Simulation summary

Within DFT (PBE), NdNiGa2 [Cmmm] (remark: 4f moments left out) is found to have a total magnetic moment per atom of 0.00 μB per atom.
Within r2SCAN meta-GGA, orthorhombic Al$_{2}$ZnTe$_{4}$ [C222$_{1}$, No. 20] is found to have a total magnetic moment per atom of 0.00 μB per atom.